Simulation summary

At the PBE+rVV10L level, Mg1 O6 Sc2 Si1 in No. 187 (at 3 GPa) shows a volume per atom of 10.7 Å³ per atom.